{"formula": "α-cristobalite SiO₂(101) surface with 4.9 single silanol groups per nm²", "case": "surface O atom (bonded to Si; accepting an H bond from N, accepting 2 H bonds from O; 0.1 Å below the adsorbate-free surface's top heavy atom) beside reacted HNEtMe (turned into C3H10N (with H from the slab, with no bond to the surface)), surface coverage 0.61 nm⁻²", "xc": "HSE06 ΔSCF on r2SCAN+rVV10 geometries", "remark": "its lab check passed, but had no case like this; other products may be lower", "E_B(O 1s) (adsorbate-free surface E_vac = 0, calibrated to one experimental line) [eV]": 535.75, "O 1s CLS relative to the substrate component [eV]": -2.21}